{"formula": "In2Ga4AsN3Sb2", "sg": "P1", "xc": "optB86b-vdW", "remark": "doubtful: it includes the strain energy of another functional's geometry", "energy of mixing from InGa2As2Sb and InGa2N2Sb in the Cm structure [meV/atom]": 20.54}